DFT results

Q: What does rev-vdW-DF2 give for As in place of one Ir atom 1.8 Å below the Ir(100) surface (remark: this method missed its lab check on pure metals; the real surface reconstructs, unlike this one; metastable, as a structure with a displaced host atom lies lower)?
A: The formation energy of substitutional As at the Ir site relative to AsH3(g) − 3/2 H2(g) and Ir(s) is 0.58 eV and the segregation energy E_seg with respect to the same type of site at a depth of 3.8 Å (negative if this site is favoured) is -0.16 eV.

Task: estimate the rev-vdW-DF2 result for one Mg atom filling a monovacancy 2.2 Å beneath the Nb(110) surface (remark: this method missed its lab check on pure metals).
Answer: Mg_Nb defect formation energy with chemical potentials from solid Mg and solid Nb 1.10 eV and segregation energy E_seg with respect to the same type of site at a depth of 4.6 Å (negative if this site is favoured) 0.27 eV

Task: estimate the r2SCAN+rVV10 on rescaled rev-vdW-DF2 geometries result for stepped Ru(10-15) with one Ru atom at a depth of 3.9 Å replaced by F (remark: the same calculation in rev-vdW-DF2 missed its lab check on pure metals).
Answer: E_sub (F from HF(g) − ½H2(g), Ru to Ru(s)) 4.39 eV

Q: What does BEEF-vdW on rescaled rev-vdW-DF2 geometries give for Br in place of one Si atom 4.4 Å below the Si-terminated C54-TiSi2(111) surface (axes a < b < c) (remark: the same calculation in rev-vdW-DF2 missed its lab check on pure metals; the clean surface is partly reconstructed)?
A: The E_sub (Br from HBr(g) − ½H2(g), Si to Si(s)) is 2.56 eV.

Task: estimate the rev-vdW-DF2 result for O in place of one Cu atom 3.7 Å below the Cu(110) surface (O relaxes off the site) (remark: this method missed its lab check on pure metals).
Answer: E_sub (O from H2O(g) − H2(g), Cu to Cu(s)) 2.51 eV

Q: What does BEEF-vdW on rescaled rev-vdW-DF2 geometries give for one Pt atom filling a monovacancy 2.3 Å beneath the Pd(111) surface (remark: the same calculation in rev-vdW-DF2 missed its lab check on pure metals)?
A: The Pt_Pd defect formation energy with chemical potentials from solid Pt and solid Pd is -0.04 eV and the segregation energy E_seg with respect to the same type of site at a depth of 4.5 Å (negative if this site is favoured) is 0.03 eV.

Task: estimate the rev-vdW-DF2 result for B in place of one Si atom 0.6 Å below the Si-terminated hexagonal MoSi2(10-11) surface (remark: this method missed its lab check on pure metals).
Answer: formation energy of substitutional B at the Si site relative to BH3(g) − 3/2 H2(g) and Si(s) 0.26 eV and segregation energy E_seg with respect to the same type of site at a depth of 4.5 Å (negative if this site is favoured) -0.09 eV

Task: estimate the BEEF-vdW on rescaled rev-vdW-DF2 geometries result for Sn in place of one Ta atom 2.2 Å below the Ta(110) surface (remark: the same calculation in rev-vdW-DF2 missed its lab check on pure metals).
Answer: energy to substitute tin for tantalum, with solid α-tin and solid tantalum as reservoirs 0.46 eV and segregation energy E_seg with respect to the same type of site at a depth of 4.6 Å (negative if this site is favoured) 0.52 eV

Q: What does BEEF-vdW on rescaled rev-vdW-DF2 geometries give for one Zn atom filling a monovacancy 2.2 Å beneath the Rh(111) surface (remark: the same calculation in rev-vdW-DF2 missed its lab check on pure metals)?
A: The Zn_Rh defect formation energy with chemical potentials from solid Zn and solid Rh is -0.63 eV and the segregation energy E_seg with respect to the same type of site at a depth of 4.3 Å (negative if this site is favoured) is -0.30 eV.

Task: estimate the rev-vdW-DF2 result for Al in place of one Si atom 0.6 Å below the Ni-terminated δ-Ni2Si(100) surface (axes b < a < c) (remark: this method missed its lab check on pure metals; the clean slab may be magnetic).
Answer: Al_Si defect formation energy with chemical potentials from solid Al and solid Si 0.33 eV

Q: What does BEEF-vdW on rescaled rev-vdW-DF2 geometries give for Ag_Si in CoSi2(111) (Si termination, depth 6.1 Å) (remark: the same calculation in rev-vdW-DF2 missed its lab check on pure metals; the thin clean slab is slightly more stable with its upper planes slid)?
A: The Ag_Si defect formation energy with chemical potentials from solid Ag and solid Si is 2.32 eV.

Task: estimate the RPBE on rescaled rev-vdW-DF2 geometries result for oxygen replacing one silicon atom in the topmost atomic plane of the nickel/silicon-terminated (010) surface of NiSi (O relaxes to an off-site position, axes chosen so that b < a < c) (remark: the same calculation in rev-vdW-DF2 missed its lab check on pure metals; a host atom moved far off its site).
Answer: E_sub (O from H2O(g) − H2(g), Si to Si(s)) 0.97 eV and segregation energy E_seg with respect to the same type of site at a depth of 5.0 Å (negative if this site is favoured) -2.34 eV

Q: What does rev-vdW-DF2 give for the Sb_Rh defect 0.2 Å beneath the Al/Rh-terminated (110) surface of RhAl (Sb displaced from the lattice site after relaxation) (remark: this method missed its lab check on pure metals)?
A: The formation energy of substitutional Sb at the Rh site relative to SbH3(g) − 3/2 H2(g) and Rh(s) is -0.35 eV and the segregation energy E_seg with respect to the same type of site at a depth of 4.3 Å (negative if this site is favoured) is -3.89 eV.

Q: What does rev-vdW-DF2 give for the Mo_Si defect in the topmost plane of the Si-terminated (10-12) surface of NbSi2 (Mo displaced from the lattice site after relaxation) (remark: this method missed its lab check on pure metals)?
A: The Mo_Si defect formation energy with chemical potentials from solid Mo and solid Si is 2.42 eV and the segregation energy E_seg with respect to the same type of site at a depth of 4.1 Å (negative if this site is favoured) is 0.21 eV.

Q: What does BEEF-vdW on rescaled rev-vdW-DF2 geometries give for Cu in place of one Ir atom 0.3 Å below the Al/Ir-terminated IrAl(110) surface (remark: the same calculation in rev-vdW-DF2 missed its lab check on pure metals)?
A: The Cu_Ir defect formation energy with chemical potentials from solid Cu and solid Ir is 0.77 eV and the segregation energy E_seg with respect to the same type of site at a depth of 4.4 Å (negative if this site is favoured) is -0.77 eV.

Q: What does rev-vdW-DF2 give for Ge in place of one Mo atom 0.7 Å below the stepped Mo(321) surface (remark: this method missed its lab check on pure metals)?
A: The Ge_Mo defect formation energy with chemical potentials from solid Ge and solid Mo is -1.42 eV and the segregation energy E_seg with respect to the same type of site at a depth of 4.0 Å (negative if this site is favoured) is -1.55 eV.

Q: What does RPBE on rescaled rev-vdW-DF2 geometries give for N-terminated ε-TaN(10-11) with one Ta atom 3.3 Å below the surface replaced by C (C displaced from the lattice site after relaxation) (remark: the same calculation in rev-vdW-DF2 missed its lab check on pure metals)?
A: The ΔE for host + CH4(g) → host with C in place of one Ta + 2 H2(g) + Ta(s) is 6.56 eV.

Q: What does r2SCAN+rVV10 on rescaled rev-vdW-DF2 geometries give for I in place of one N atom in the top plane of the TiN(100) surface (I displaced from the lattice site after relaxation) (remark: the same calculation in rev-vdW-DF2 missed its lab check on pure metals; run without spin, though it may be magnetic)?
A: The substitution energy (I taken from gaseous HI minus ½ H2, N returned to gaseous NH3 minus 3/2 H2) is -0.58 eV.

Task: estimate the PBEsol on r2SCAN geometries result for Cu substituted at the Ru position in non-crystalline Ru50Zr50 (avg. over sites) (remark: not checked against measurements; a learned potential made the glass).
Answer: substitutional defect formation energy (bulk Cu and bulk Ru reservoirs) 0.20 eV

Q: What does RPBE on rescaled rev-vdW-DF2 geometries give for molybdenum substituting for a single rhodium atom 3.3 Å beneath the silicon-terminated (011) surface of RhSi in the MnP structure (axis convention b < a < c) (remark: the same calculation in rev-vdW-DF2 missed its lab check on pure metals)?
A: The Mo_Rh defect formation energy with chemical potentials from solid Mo and solid Rh is 1.89 eV.

Task: estimate the BEEF-vdW on rescaled rev-vdW-DF2 geometries result for the C_Ti defect 5.1 Å beneath the Si/Ti-terminated (0001) surface of Ti5Si3 (C displaced from the lattice site after relaxation) (remark: the same calculation in rev-vdW-DF2 missed its lab check on pure metals).
Answer: ΔE for host + CH4(g) → host with C in place of one Ti + 2 H2(g) + Ti(s) 3.57 eV

Q: What does RPBE on rescaled rev-vdW-DF2 geometries give for one Hf atom filling a single Co vacancy 0.1 Å beneath the Co/Si-terminated (100) facet of CoSi (remark: the same calculation in rev-vdW-DF2 missed its lab check on pure metals; the clean slab may be magnetic)?
A: The reaction energy for substituting Hf for Co, consuming solid Hf and forming ferromagnetic solid Co is 0.70 eV.

Q: What does rev-vdW-DF2 give for substitutional F at the Si site 2.1 Å below the Ru/Si-terminated CsCl-type RuSi(110) surface (remark: this method missed its lab check on pure metals)?
A: The E_sub (F from HF(g) − ½H2(g), Si to Si(s)) is 4.11 eV and the segregation energy E_seg with respect to the same type of site at a depth of 4.2 Å (negative if this site is favoured) is 0.41 eV.

Q: What does RPBE on r2SCAN geometries give for La substituted at the Ru position in non-crystalline Ru50Ta50 (avg. over sites) (remark: not checked against measurements; a learned potential made the glass; only 2 sites gave a value)?
A: The substitutional defect formation energy (bulk La and bulk Ru reservoirs) is 2.88 eV.